Relaxed structures from a DFT study of these cases:
- tricarbonyl(cycloheptatriene)molybdenum adsorbed on a full inhibitor layer of butylphosphonic acid (bound by BuPO3H2 → PC4H10O3* + ½ H2; 5.4 per nm²) on bare W(110)
- the reaction [C4H11O3P]* + Mo(cht)(CO)3 → [C4H11O3P]Mo(cht)(CO)2* + CO (Mo(cht)(CO)3 = tricarbonyl(cycloheptatriene)molybdenum) at a full inhibitor layer of butylphosphonic acid (bound by BuPO3H2 → PC4H10O3* + ½ H2; 5.4 per nm²) on bare W(110)
- the reaction Mo(cht)(CO)3 → Mo(cht)(CO)2* + CO* (Mo(cht)(CO)3 = tricarbonyl(cycloheptatriene)molybdenum) at a full inhibitor layer of butylphosphonic acid (bound by BuPO3H2 → PC4H10O3* + ½ H2; 5.4 per nm²) on bare W(110)
- the reaction Mo(cht)(CO)3 → C10H7MoO3* + H* (by C-H scission; Mo(cht)(CO)3 = tricarbonyl(cycloheptatriene)molybdenum) at a full inhibitor layer of butylphosphonic acid (bound by BuPO3H2 → PC4H10O3* + ½ H2; 5.4 per nm²) on bare W(110)
- tricarbonyl(cycloheptatriene)molybdenum adsorbed on a full inhibitor layer of butylphosphonic acid (bound by BuPO3H2 → PC4H10O3* + ½ H2; 5.4 per nm²), less one molecule per cell, on bare W(110)
- the reaction [C4H10O3P]* + Mo(cht)(CO)3 → [C4H10O3P]Mo(cht)(CO)2* + CO (Mo(cht)(CO)3 = tricarbonyl(cycloheptatriene)molybdenum) at a full inhibitor layer of butylphosphonic acid (bound by BuPO3H2 → PC4H10O3* + ½ H2; 5.4 per nm²), less one molecule per cell, on bare W(110)
- the reaction Mo(cht)(CO)3 → Mo(cht)(CO)2* + CO* (Mo(cht)(CO)3 = tricarbonyl(cycloheptatriene)molybdenum) at a full inhibitor layer of butylphosphonic acid (bound by BuPO3H2 → PC4H10O3* + ½ H2; 5.4 per nm²), less one molecule per cell, on bare W(110)
- the reaction Mo(cht)(CO)3 → C10H7MoO3* + H* (by C-H scission; Mo(cht)(CO)3 = tricarbonyl(cycloheptatriene)molybdenum) at a full inhibitor layer of butylphosphonic acid (bound by BuPO3H2 → PC4H10O3* + ½ H2; 5.4 per nm²), less one molecule per cell, on bare W(110)

They can include metastable forms and reference structures, such as a clean host or a free molecule. Learned potentials proposed many of the starting structures, and made any amorphous part.

A slab (C28H70O21P7W84), relaxed in r2SCAN+rVV10 with the first 42 atoms held:
210
Lattice="12.9382 0 0 -5.9863 11.47 0 0 0 30" pbc="T T F"
W 3.862 0.273 6
W 11.586 0.819 6
W 6.373 1.365 6
W 1.159 1.912 6
W 8.883 2.458 6
W 3.669 3.004 6
W -1.545 3.55 6
W 6.179 4.096 6
W 0.965 4.643 6
W 8.69 5.189 6
W 3.476 5.735 6
W -1.738 6.281 6
W 5.986 6.827 6
W 0.772 7.374 6
W 8.497 7.92 6
W 3.283 8.466 6
W -1.931 9.012 6
W 5.793 9.558 6
W 0.579 10.104 6
W -4.635 10.651 6
W 3.09 11.197 6
W 0 0 8.235
W 7.724 0.546 8.235
W 2.51 1.092 8.235
W 10.235 1.639 8.235
W 5.021 2.185 8.235
W -0.193 2.731 8.235
W 7.531 3.277 8.235
W 2.317 3.823 8.235
W 10.042 4.37 8.235
W 4.828 4.916 8.235
W -0.386 5.462 8.235
W 7.338 6.008 8.235
W 2.124 6.554 8.235
W -3.09 7.101 8.235
W 4.635 7.647 8.235
W -0.579 8.193 8.235
W 7.145 8.739 8.235
W 1.931 9.285 8.235
W -3.283 9.832 8.235
W 4.441 10.378 8.235
W -0.772 10.924 8.235
W -1.541 3.549 10.436
W 3.863 0.283 10.47
W 11.586 0.826 10.469
W 6.372 1.367 10.479
W 1.154 1.91 10.473
W 8.893 2.459 10.462
W 3.665 3.013 10.483
W 6.183 4.099 10.478
W 0.971 4.64 10.478
W 8.692 5.19 10.474
W 3.482 5.736 10.48
W -1.728 6.285 10.455
W 5.981 6.82 10.485
W 0.786 7.394 10.464
W 8.489 7.908 10.459
W 3.285 8.459 10.477
W -1.934 9.017 10.453
W 5.787 9.552 10.487
W 0.573 10.105 10.467
W -4.647 10.653 10.462
W 3.08 11.181 10.457
W 7.727 0.549 12.642
W 10.238 1.638 12.568
W 7.571 3.275 12.648
W 10.063 4.373 12.643
W -0.401 5.454 12.553
W -3.055 7.118 12.644
W -3.312 9.813 12.59
W -0.793 10.923 12.649
W 0.003 0.03 12.677
W 2.538 1.065 12.66
W 5.048 2.195 12.683
W -0.218 2.733 12.698
W 2.33 3.827 12.653
W 4.846 4.911 12.734
W 7.376 6 12.69
W 2.065 6.562 12.672
W 4.606 7.617 12.69
W -0.585 8.19 12.678
W 7.123 8.725 12.68
W 1.941 9.323 12.683
W 4.442 10.377 12.655
O 5.233 2.197 14.837
O -0.197 2.705 14.846
O 5.007 5.035 14.832
O 7.612 5.996 14.844
O -3.019 7.122 14.837
O -0.461 8.172 14.812
O 7.027 8.848 14.827
O 1.87 9.262 14.802
O 6.889 11.423 14.804
O 2.754 0.849 14.872
O 7.627 3.161 14.871
O 1.625 6.733 14.901
O 4.521 7.518 14.891
O -3.275 9.825 14.886
O -0.988 10.936 14.886
O 9.761 4.585 14.964
O 4.755 10.098 15.005
O 7.354 0.704 15.07
H 2.714 2.569 15.055
O 2.272 3.462 15.058
H 9.066 3.868 15.06
H -2.938 8.913 15.084
H 4.412 9.163 15.113
H 0.712 11.44 15.139
P 9.037 5.998 15.342
P 0.986 8.121 15.293
P 6.351 10.113 15.319
P -2.423 11.118 15.34
P 6.642 2.127 15.378
H 0.861 5.608 15.471
P 0.807 3.395 15.706
P 4.688 6.229 15.71
H 2.61 6.193 15.93
O 0.458 4.862 16.054
O 3.374 5.963 16.539
H 6.603 7.166 16.676
H -1.72 5.383 16.895
H 0.987 1.487 17.042
C 9.138 5.947 17.136
C 5.865 6.459 17.056
C 1.022 8.207 17.095
C 6.447 10.155 17.108
C -2.537 11.103 17.141
H 11.641 0.695 17.209
C 6.511 2.245 17.164
H 6.39 5.511 17.193
H 1.931 10.147 17.214
H 0.187 10.195 17.157
C 0.971 2.557 17.273
H 6.021 3.209 17.338
H 7.506 10.317 17.342
H 2.543 0.197 17.377
H 8.602 5.043 17.445
H 1.919 7.68 17.431
H -3.41 9.142 17.388
H 4.283 0.218 17.542
H 5.796 1.478 17.48
H 3.104 2.711 17.54
H 0.161 7.652 17.482
H 6.19 9.166 17.489
H 8.545 2.827 17.617
C -2.347 5.908 17.619
H 8.592 6.791 17.562
C 1.031 9.653 17.596
H -1.961 6.93 17.657
H -1.678 9.182 17.653
H 4.527 10.923 17.702
H 8.231 1.114 17.782
H 0.042 2.748 17.824
C -2.603 9.741 17.827
C 5.579 11.224 17.766
C 7.801 2.103 17.968
C 2.193 3 18.078
H 2.224 4.093 18.136
H 4.616 7.812 18.203
C 5.246 6.929 18.373
H -0.064 4.889 18.728
H 4.566 6.161 18.752
H 10.424 4.194 18.896
C -2.187 5.238 18.979
H 6.93 8.073 19.092
C 0.985 9.763 19.118
C 5.975 11.443 19.22
H 0.051 0.354 19.253
H 6.288 4.063 19.331
C -2.852 9.903 19.324
H 2.113 1.318 19.419
H 10.971 1.89 19.419
C 6.293 7.249 19.435
H 3.13 9.695 19.409
H 0.864 10.817 19.391
C 7.557 2.291 19.467
C 2.214 2.408 19.481
C -0.748 5.289 19.478
H 0.096 9.244 19.496
H -3.798 10.44 19.463
H 7.996 4.402 19.619
H 6.959 6.39 19.557
H 2.341 8.135 19.632
H 4.366 2.366 19.703
H -2.853 5.705 19.714
H -0.436 6.319 19.673
H -3.694 7.939 19.668
H 5.994 10.479 19.742
H 6.77 1.599 19.789
C 2.23 9.208 19.8
H -2.072 10.545 19.752
C 11.032 0.932 19.945
C 7.181 3.715 19.855
H 10.022 0.52 19.994
H 8.458 2.004 20.016
H 1.338 2.764 20.035
H -1.965 8.039 19.988
C -2.908 8.582 20.072
C 3.491 2.754 20.233
H 3.616 3.836 20.321
H -0.619 4.724 20.404
H 5.003 8.468 20.685
C 5.671 7.608 20.778
H 6.978 3.796 20.925
H 2.204 9.372 20.879
H 11.363 1.131 20.967
H -3.115 8.732 21.134
H 3.495 2.333 21.24
H 5.077 6.776 21.165
H 6.432 7.852 21.522

A slab (C28H70O21P7W84), relaxed in r2SCAN+rVV10 with the first 42 atoms held:
210
Lattice="12.9382 0 0 -5.9863 11.47 0 0 0 30" pbc="T T F"
W 3.862 0.273 6
W 11.586 0.819 6
W 6.373 1.365 6
W 1.159 1.912 6
W 8.883 2.458 6
W 3.669 3.004 6
W -1.545 3.55 6
W 6.179 4.096 6
W 0.965 4.643 6
W 8.69 5.189 6
W 3.476 5.735 6
W -1.738 6.281 6
W 5.986 6.827 6
W 0.772 7.374 6
W 8.497 7.92 6
W 3.283 8.466 6
W -1.931 9.012 6
W 5.793 9.558 6
W 0.579 10.104 6
W -4.635 10.651 6
W 3.09 11.197 6
W 0 0 8.235
W 7.724 0.546 8.235
W 2.51 1.092 8.235
W 10.235 1.639 8.235
W 5.021 2.185 8.235
W -0.193 2.731 8.235
W 7.531 3.277 8.235
W 2.317 3.823 8.235
W 10.042 4.37 8.235
W 4.828 4.916 8.235
W -0.386 5.462 8.235
W 7.338 6.008 8.235
W 2.124 6.554 8.235
W -3.09 7.101 8.235
W 4.635 7.647 8.235
W -0.579 8.193 8.235
W 7.145 8.739 8.235
W 1.931 9.285 8.235
W -3.283 9.832 8.235
W 4.441 10.378 8.235
W -0.772 10.924 8.235
W -1.538 3.549 10.434
W -1.935 9.019 10.449
W 3.863 0.284 10.471
W 11.586 0.824 10.47
W 6.37 1.367 10.482
W 1.156 1.91 10.475
W 8.895 2.459 10.456
W 3.667 3.012 10.491
W 6.18 4.1 10.476
W 0.972 4.639 10.48
W 8.692 5.191 10.47
W 3.48 5.736 10.484
W -1.727 6.285 10.452
W 5.98 6.82 10.484
W 0.788 7.393 10.463
W 8.487 7.909 10.459
W 3.285 8.461 10.48
W 5.787 9.551 10.489
W 0.574 10.103 10.465
W -4.648 10.653 10.464
W 3.077 11.182 10.458
W 7.731 0.544 12.634
W 10.24 1.635 12.563
W 7.571 3.269 12.634
W 10.067 4.375 12.634
W -0.398 5.453 12.553
W -3.056 7.117 12.639
W -3.311 9.812 12.587
W -0.787 10.93 12.649
W 0.004 0.029 12.679
W 2.541 1.066 12.665
W 5.051 2.196 12.703
W -0.216 2.732 12.698
W 2.328 3.829 12.662
W 4.844 4.908 12.735
W 7.377 6.002 12.685
W 2.062 6.565 12.677
W 4.605 7.616 12.69
W -0.587 8.189 12.662
W 7.123 8.724 12.685
W 1.938 9.324 12.693
W 4.441 10.373 12.658
O -0.213 2.69 14.844
O 7.658 3.168 14.793
O 5.016 5.041 14.824
O 7.618 5.989 14.833
O -3.015 7.115 14.83
O -0.502 8.175 14.759
O 1.835 9.277 14.835
O 6.878 11.425 14.806
O 2.756 0.843 14.877
O 5.259 2.226 14.928
O 9.764 4.577 14.945
O 4.511 7.519 14.884
O 7.026 8.857 14.855
O -3.264 9.82 14.88
O -0.979 10.934 14.856
H 9.057 3.863 15.027
O 1.593 6.764 14.969
O 4.748 10.089 14.965
H 2.686 2.569 15.084
O 2.249 3.464 15.083
H -2.934 8.907 15.087
H 4.405 9.155 15.088
H 6.625 0.037 15.183
O 7.334 0.728 15.196
P 9.044 5.987 15.331
P 0.925 8.151 15.304
P 6.336 10.12 15.329
P -2.412 11.112 15.33
P 6.683 2.185 15.423
H 0.844 5.644 15.476
P 0.771 3.408 15.705
P 4.689 6.232 15.703
O 0.401 4.875 16.016
H 2.608 6.233 15.959
O 3.384 5.954 16.535
H 6.574 7.229 16.676
H -1.757 5.242 16.917
H 6.483 5.535 17.047
C 5.893 6.45 17.025
H 11.152 0.563 17.148
H 1.167 1.559 17.088
C 9.141 5.93 17.125
C 0.685 8.305 17.084
C 6.335 10.215 17.13
C -2.429 11.088 17.13
C 6.85 2.557 17.179
H 0.126 9.247 17.167
C 0.915 2.604 17.294
H 7.934 2.552 17.345
H 6.519 3.597 17.268
H 8.581 5.043 17.436
H -0.007 7.507 17.371
H 4.236 10.581 17.398
H 7.302 10.641 17.42
H -1.438 11.414 17.441
H 2.857 0.391 17.459
H 8.628 6.796 17.546
H -1.919 6.864 17.527
H -2.026 9.003 17.512
H 6.29 9.205 17.545
H -3.733 9.396 17.514
C -2.344 5.861 17.599
H -0.089 2.604 17.732
H 2.628 9.041 17.671
C 5.181 11.065 17.663
H 2.914 3.279 17.76
C -2.748 9.765 17.821
C 1.874 8.33 18.032
H 6.453 0.656 18.118
H 5.078 1.765 18.1
H 2.357 7.352 18.051
C 6.163 1.709 18.235
C 1.917 3.293 18.217
H 1.652 4.353 18.298
H 10.855 3.247 18.377
C 5.34 6.752 18.416
H 4.758 7.681 18.406
H 4.637 5.968 18.716
H 9.289 3.719 19.028
C -2.175 5.318 19.015
H 9.693 1.334 19.143
C 10.367 3.855 19.145
H 7.132 7.678 19.162
C 5.231 11.277 19.17
H -1.123 5.435 19.302
C -2.699 9.948 19.335
H 12.067 0.453 19.425
H 7.07 5.946 19.402
C 6.461 6.857 19.445
C 1.434 8.708 19.444
H 1.076 9.746 19.445
H 2.341 1.651 19.549
H 3.096 11.202 19.524
C 6.507 2.17 19.648
C 1.977 2.684 19.612
H -1.758 10.444 19.599
H -3.499 10.636 19.634
C 9.92 0.415 19.684
H -2.757 5.912 19.726
H 0.57 8.093 19.724
H 5.42 10.317 19.669
H 7.594 2.161 19.777
H 6.194 3.215 19.767
H -3.728 8.107 19.846
H -1.97 7.992 19.881
H 0.964 2.626 20.028
H 10.637 3.449 20.121
H 3.878 3.587 20.127
C -2.813 8.646 20.107
H 3.428 9.098 20.196
C 2.87 3.498 20.539
H 2.835 7.479 20.542
C 2.539 8.529 20.474
H 4.775 1.27 20.597
H 6.233 0.277 20.664
H 9.965 0.652 20.749
C 5.861 1.304 20.72
H 2.477 4.511 20.659
C 5.966 7.073 20.868
H 5.414 8.011 20.957
H 5.293 6.267 21.172
H -2.824 8.818 21.185
H 2.952 3.048 21.53
H 2.229 8.858 21.468
H 6.794 7.104 21.578
H 6.071 1.68 21.723

A slab (C38H78MoO24P7W84), relaxed in r2SCAN+rVV10 with the first 42 atoms held:
232
Lattice="12.9382 0 0 -5.9863 11.47 0 0 0 32.5" pbc="T T F"
W 3.862 0.273 6
W 11.586 0.819 6
W 6.373 1.365 6
W 1.159 1.912 6
W 8.883 2.458 6
W 3.669 3.004 6
W -1.545 3.55 6
W 6.179 4.096 6
W 0.965 4.643 6
W 8.69 5.189 6
W 3.476 5.735 6
W -1.738 6.281 6
W 5.986 6.827 6
W 0.772 7.374 6
W 8.497 7.92 6
W 3.283 8.466 6
W -1.931 9.012 6
W 5.793 9.558 6
W 0.579 10.104 6
W -4.635 10.651 6
W 3.09 11.197 6
W 0 0 8.235
W 7.724 0.546 8.235
W 2.51 1.092 8.235
W 10.235 1.639 8.235
W 5.021 2.185 8.235
W -0.193 2.731 8.235
W 7.531 3.277 8.235
W 2.317 3.823 8.235
W 10.042 4.37 8.235
W 4.828 4.916 8.235
W -0.386 5.462 8.235
W 7.338 6.008 8.235
W 2.124 6.554 8.235
W -3.09 7.101 8.235
W 4.635 7.647 8.235
W -0.579 8.193 8.235
W 7.145 8.739 8.235
W 1.931 9.285 8.235
W -3.283 9.832 8.235
W 4.441 10.378 8.235
W -0.772 10.924 8.235
W 6.336 1.386 10.422
W 5.818 9.532 10.443
W 3.086 11.188 10.439
W 3.853 0.279 10.468
W 11.593 0.828 10.477
W 1.143 1.905 10.479
W 8.885 2.472 10.479
W 3.658 3.015 10.476
W -1.556 3.535 10.464
W 6.186 4.102 10.488
W 0.966 4.64 10.475
W 8.696 5.18 10.492
W 3.484 5.742 10.479
W -1.723 6.282 10.458
W 5.988 6.814 10.482
W 0.794 7.407 10.48
W 8.495 7.903 10.463
W 3.284 8.465 10.478
W -1.927 9.021 10.454
W 0.576 10.104 10.47
W -4.642 10.648 10.462
W 7.668 0.566 12.545
W 2.325 3.834 12.643
W -0.388 5.435 12.555
W -3.044 7.136 12.634
W -3.308 9.822 12.584
W 4.457 10.337 12.57
W 2.522 1.064 12.665
W 10.241 1.66 12.674
W 5.031 2.188 12.659
W -0.21 2.7 12.727
W 7.557 3.25 12.719
W 10.058 4.367 12.686
W 4.859 4.908 12.706
W 7.409 5.985 12.698
W 2.086 6.59 12.656
W 4.613 7.634 12.712
W -0.565 8.205 12.675
W 7.118 8.706 12.687
W -0.782 10.927 12.679
W 6.938 11.462 12.706
W 1.972 9.374 12.801
C 9.221 0.07 13.826
O 9.742 0.789 14.805
O 2.706 0.856 14.826
O 5.003 2.278 14.766
O 5.109 5.01 14.787
O 7.716 5.95 14.82
O -3.039 7.293 14.804
O 4.51 7.452 14.848
O -0.46 8.105 14.784
O 7.161 8.77 14.81
O 6.816 11.285 14.761
O -0.065 2.55 14.85
O 1.648 6.713 14.881
O 1.841 9.216 14.901
O -3.274 9.852 14.906
O -1.013 10.958 14.853
O 7.445 3.059 15.007
O 2.272 3.619 14.954
O 9.948 4.781 14.986
H 2.849 2.828 15.076
H -2.983 8.91 15.102
H 0.841 5.664 15.291
P 0.961 8.063 15.347
P -2.449 11.156 15.339
H -2.107 4.722 15.398
P 9.107 6.128 15.376
H 4.716 8.88 15.428
P 6.574 9.989 15.523
H 6.304 0.247 15.557
P 0.81 3.46 15.649
P 6.209 2.431 15.675
O 0.242 4.901 15.687
P 4.711 6.174 15.678
H 2.626 6.121 15.838
O 5.043 9.76 15.783
O 6.742 0.968 16.089
O 3.383 5.809 16.423
Mo 8.933 1.877 16.514
H 6.314 7.431 16.808
H 3.015 10.762 16.824
C 10.484 2.867 16.877
H 6.638 5.742 16.903
H 11.102 0.284 17.028
H 4.572 3.46 16.955
C 5.847 6.472 17.031
H -4.592 9.916 17.036
C 0.795 8.052 17.132
C 7.318 10.26 17.141
C -2.44 11.326 17.123
H 2.086 2.295 17.24
C 5.599 3.172 17.207
O -1.552 3.54 17.232
C 9.052 6.234 17.152
H -5.574 11.35 17.232
H 4.305 0.625 17.295
C 1.156 2.868 17.304
H 6.15 4.097 17.345
H 0.275 8.997 17.314
H 2.589 0.304 17.394
H 8.392 7.083 17.357
H 0.08 7.256 17.37
H 0.355 2.166 17.536
H 8.534 5.335 17.495
H -1.326 9.545 17.649
C 3.116 11.467 17.65
H -1.899 5.582 17.69
H -2.101 7.328 17.69
C 10.38 0.585 17.777
H 2.726 8.766 17.799
C -2.592 6.385 17.943
H 2.511 7.032 17.958
H -3.019 9.452 18.045
C -2.16 10.131 18.032
C 8.534 2.86 18.074
C 2.002 7.987 18.063
H 0.498 4.712 18.223
H 5.727 1.314 18.35
H 2.232 4.453 18.295
H 1.182 10.894 18.325
C 1.264 3.951 18.385
H 6.776 8.588 18.4
C 6.694 9.676 18.403
H 5.627 9.912 18.441
C 5.631 2.384 18.527
H 4.471 5.683 18.506
C 5.269 6.427 18.45
H 4.796 7.386 18.681
C 2.114 11.322 18.694
H 11.982 1.475 18.878
C 10.977 1.085 19.009
H 3.542 2.165 19.015
H 6.523 2.651 19.082
O 8.494 3.491 19.08
H 6.797 5.134 19.241
H 4.194 3.75 19.346
C 4.425 2.682 19.406
C -2.916 6.316 19.439
C -1.852 10.619 19.446
H -0.894 11.145 19.418
C 6.326 6.088 19.496
H 7.134 6.827 19.468
C 1.557 8.153 19.511
H 9.238 5.574 19.59
H 0.987 9.079 19.615
H -4.491 9.928 19.619
C 7.392 10.213 19.649
H -5.572 11.308 19.626
H -2.598 11.37 19.729
C 1.095 3.37 19.788
H -3.324 7.278 19.766
H 0.872 7.334 19.755
H 1.674 2.445 19.884
H 0.046 3.086 19.922
C 8.12 0.158 19.997
H -1.428 4.89 20.039
H -0.862 6.56 20.102
H -1.152 8.712 20.207
H 3.431 8.938 20.25
C 10.51 1.151 20.26
C -1.721 5.914 20.284
H 3.228 7.195 20.492
C 2.709 8.155 20.499
C -1.8 9.534 20.509
H 1.22 11.422 20.554
H -2.789 9.121 20.711
C 9.186 0.776 20.842
H 2.564 4.621 20.777
H 0.928 5.27 20.819
C 4.661 2.31 20.863
C 1.51 4.349 20.876
C 5.766 6.008 20.909
C 6.766 9.718 20.943
H 4.927 1.257 20.972
H 11.188 1.578 20.997
H 4.956 5.276 20.97
H 6.839 8.632 21.024
H 5.709 9.991 20.987
H 5.366 6.967 21.24
H 8.765 1.686 21.3
H 5.486 2.896 21.274
H -1.947 5.954 21.352
H -1.413 9.933 21.449
H 3.776 2.498 21.476
H 2.359 8.336 21.518
H 6.54 5.703 21.618
H 9.367 0.116 21.706
H 7.26 10.15 21.816
H 1.366 3.926 21.872

A slab (C38H78MoO24P7W84), relaxed in r2SCAN+rVV10 with the first 42 atoms held:
232
Lattice="12.9382 0 0 -5.9863 11.47 0 0 0 32.5" pbc="T T F"
W 3.862 0.273 6
W 11.586 0.819 6
W 6.373 1.365 6
W 1.159 1.912 6
W 8.883 2.458 6
W 3.669 3.004 6
W -1.545 3.55 6
W 6.179 4.096 6
W 0.965 4.643 6
W 8.69 5.189 6
W 3.476 5.735 6
W -1.738 6.281 6
W 5.986 6.827 6
W 0.772 7.374 6
W 8.497 7.92 6
W 3.283 8.466 6
W -1.931 9.012 6
W 5.793 9.558 6
W 0.579 10.104 6
W -4.635 10.651 6
W 3.09 11.197 6
W 0 0 8.235
W 7.724 0.546 8.235
W 2.51 1.092 8.235
W 10.235 1.639 8.235
W 5.021 2.185 8.235
W -0.193 2.731 8.235
W 7.531 3.277 8.235
W 2.317 3.823 8.235
W 10.042 4.37 8.235
W 4.828 4.916 8.235
W -0.386 5.462 8.235
W 7.338 6.008 8.235
W 2.124 6.554 8.235
W -3.09 7.101 8.235
W 4.635 7.647 8.235
W -0.579 8.193 8.235
W 7.145 8.739 8.235
W 1.931 9.285 8.235
W -3.283 9.832 8.235
W 4.441 10.378 8.235
W -0.772 10.924 8.235
W -1.547 3.541 10.438
W 5.815 9.543 10.442
W 3.076 11.186 10.447
W 3.859 0.278 10.476
W 11.593 0.829 10.471
W 6.359 1.37 10.463
W 1.151 1.902 10.483
W 8.883 2.459 10.481
W 3.662 3.01 10.479
W 6.188 4.097 10.489
W 0.968 4.636 10.473
W 8.691 5.183 10.479
W 3.483 5.742 10.474
W -1.725 6.278 10.455
W 5.983 6.824 10.48
W 0.789 7.398 10.465
W 8.495 7.905 10.454
W 3.285 8.467 10.468
W -1.929 9.019 10.454
W 0.579 10.11 10.473
W -4.645 10.651 10.472
W -0.394 5.435 12.547
W 10.261 1.668 12.601
W 2.334 3.837 12.638
W -3.056 7.118 12.631
W -3.302 9.798 12.589
W 4.396 10.415 12.612
W 7.704 0.57 12.652
W 2.524 1.04 12.686
W 5 2.206 12.67
W -0.199 2.709 12.717
W 7.523 3.256 12.701
W 10.05 4.345 12.662
W 4.848 4.932 12.7
W 7.393 5.996 12.683
W 2.073 6.58 12.658
W 4.603 7.677 12.694
W -0.571 8.192 12.671
W 7.115 8.724 12.687
W 1.931 9.304 12.73
W -0.771 10.939 12.677
W 6.941 11.456 12.729
C 3.352 11.375 13.979
O 8.509 0.444 14.805
O 4.819 2.392 14.809
O 0.005 2.579 14.805
O 5.094 5.099 14.772
O 7.659 5.953 14.809
O -3.041 7.158 14.76
O 4.495 7.547 14.814
O -0.478 8.092 14.77
O 7.144 8.781 14.774
O 1.815 9.214 14.844
O -0.973 10.951 14.837
O 6.845 11.295 14.828
O 2.709 0.75 14.86
O 2.342 3.629 14.933
O 9.905 4.685 14.897
O 1.646 6.703 14.878
O -3.208 9.759 14.928
H 3.081 2.989 15.098
O 7.28 3.094 15.088
H -2.874 8.84 15.111
P 9.076 6.012 15.332
P 0.955 8.057 15.317
H 9.679 3.85 15.398
H 0.875 5.596 15.388
P -2.406 11.081 15.363
H 4.702 9.048 15.488
P 6.644 9.985 15.575
H 6.153 0.402 15.654
P 0.906 3.406 15.661
P 4.741 6.288 15.654
P 5.989 2.588 15.758
O 0.384 4.842 15.886
H 2.661 6.175 15.861
O 5.148 9.764 16.012
O 6.415 1.121 16.298
O 3.439 5.925 16.45
Mo 8.582 1.858 16.577
H 6.502 7.476 16.612
C 10.294 2.699 16.785
H 6.634 5.785 16.929
H 2.791 10.72 16.924
H 4.509 3.97 16.957
C 5.933 6.613 16.954
H -4.573 10.696 16.982
O -1.629 3.218 17.077
C 9.191 6.073 17.109
H -2.028 7.334 17.056
C 0.768 8.053 17.101
C 7.53 10.023 17.144
H 10.828 0.302 17.248
H 2.235 2.196 17.161
C 1.249 2.661 17.249
H -1.637 5.637 17.248
C -2.286 11.243 17.152
H 4.589 0.397 17.257
C 5.407 3.423 17.251
H 0.056 7.247 17.304
H 0.23 8.99 17.275
H 7.956 9.019 17.255
H 0.518 1.857 17.37
H 8.498 6.848 17.444
H 2.86 0.401 17.454
H 6.166 4.154 17.514
H 8.839 5.125 17.524
C -2.332 6.418 17.569
C 2.83 11.432 17.748
C 10.049 0.605 17.935
H 2.506 7.059 17.919
H 2.624 8.805 17.922
H -1.383 9.392 17.865
C 8.202 2.863 18.11
C 1.935 7.969 18.079
H -3.086 9.521 18.207
C -2.161 10.096 18.156
H 2.009 4.38 18.314
H 0.861 10.857 18.332
H 6.455 11.457 18.329
H 4.208 2.002 18.363
C 1.216 3.631 18.43
H 0.269 4.174 18.423
C 5.39 6.814 18.367
H 4.83 7.751 18.424
C 6.79 10.425 18.417
C 5.119 2.586 18.503
H 5.884 9.824 18.541
H 4.682 6.019 18.615
H 5.93 1.879 18.685
C 1.783 11.263 18.745
H 11.412 1.852 19.021
O 7.981 3.469 19.104
C -2.239 6.621 19.077
H 7.227 7.619 19.133
C 10.518 1.248 19.159
H 7.099 5.88 19.28
H -1.275 7.089 19.294
C 6.53 6.811 19.381
H -3 7.348 19.389
C 1.432 7.976 19.519
C -1.832 10.706 19.522
H -4.416 11.002 19.533
H -0.85 11.18 19.459
H 4.028 4.066 19.631
H -1.67 4.587 19.564
H 3.459 0.061 19.709
H 2.318 2.331 19.745
C 4.942 3.469 19.735
H 0.827 7.076 19.687
H 0.774 8.835 19.673
H -4.842 9.318 19.725
C -5.266 10.325 19.655
H 0.578 2.153 19.848
C 1.379 2.896 19.754
H 5.777 4.169 19.784
H 9.565 4.91 19.815
C -2.38 5.348 19.9
C 7.764 0.018 20.065
C 10.025 1.237 20.399
H 3.204 7.136 20.436
H 3.193 8.901 20.362
C 2.567 8.019 20.528
H -1.164 8.932 20.591
H 0.858 11.245 20.593
C -1.871 9.753 20.706
C 6.067 6.967 20.821
H -2.863 9.318 20.838
C 1.349 3.838 20.949
H 2.143 4.587 20.88
H 12.616 0.237 20.96
C 8.833 0.54 20.97
H 4.096 1.927 21.026
C 4.904 2.663 21.025
H 0.396 4.37 21
H -2.19 5.547 20.957
H 5.499 7.888 20.96
C 6.951 10.665 20.951
H 10.571 1.826 21.134
H 5.422 6.136 21.116
H 6.055 10.054 21.077
H 5.845 2.124 21.155
H 6.916 6.988 21.508
H 2.195 8.057 21.554
H -1.616 10.284 21.627
H 3.197 11.182 21.613
H 8.358 1.228 21.683
H -5.34 10.499 21.815
H 1.483 3.298 21.888
H 4.762 3.31 21.894
